LaScAl₂ in P4/mmm, tetragonal, point defect Zn(Al), 12.5% Zn
functional: HSE06
average DOS within approximately ±0.4 eV of the Fermi level: 0.425 states/eV per atom

MgCr₃Fe₂O₈ in R3m, rhombohedral, neutral point defect V(Fe) (6-fold site), 28-atom cell
functional: HSE06
average DOS within approximately ±0.4 eV of the Fermi level: 0.038 states/eV per atom
spin polarization near the Fermi level: 100 %
net spin magnetisation per cell: 12 Bohr magnetons
maximum local spin moment: 4.138 Bohr magnetons

Ba₂SrAlO in P4/mmm, tetragonal
functional: TPSS
average DOS within approximately ±0.4 eV of the Fermi level: 0.686 states/eV per atom

La₂Au₄Ga₃Sb in P4̄m2, tetragonal
functional: vdW-DF2
average DOS within approximately ±0.4 eV of the Fermi level: 0.516 states/eV per atom

ScPt₂Zn₃ in P6/mmm, hexagonal, neutral point defect V(Zn), 36-atom cell
functional: LDA
average DOS within approximately ±0.4 eV of the Fermi level: 0.467 states/eV per atom

CsCl-type PdAl, point defect Ta(Pd), 1 in 16
functional: HSE12s
average DOS within approximately ±0.4 eV of the Fermi level: 0.278 states/eV per atom

Zr₃Co₂In₃ in P31m, trigonal, neutral point defect V(Co), 24-atom cell
functional: HSE06
average DOS within approximately ±0.4 eV of the Fermi level: 0.435 states/eV per atom

Cu3SbSe4 in I-42m, Ag substituting for Sb, 1 in 4
functional: GGA-PBEsol
average DOS within approximately ±0.4 eV of the Fermi level: 0.472 states/eV per atom

W4IrCuAl10 in P4/mmm, neutral Cu-on-W antisite (site 2 of 3), 32-atom cell
functional: LDA
average DOS within approximately ±0.4 eV of the Fermi level: 0.383 states/eV per atom

Ti₅Rh₃ in Im3̄m, cubic
functional: rMS-RPBEl
average DOS within approximately ±0.4 eV of the Fermi level: 1.062 states/eV per atom

Ba₈Pt₃Pd₂ in C2/m, monoclinic, neutral point defect V(Pd), 26-atom cell
functional: HSE06
average DOS within approximately ±0.4 eV of the Fermi level: 0.468 states/eV per atom

MgRu₂B₂ in P4/mbm, tetragonal
functional: r²SCAN+rVV10
average DOS within approximately ±0.4 eV of the Fermi level: 0.364 states/eV per atom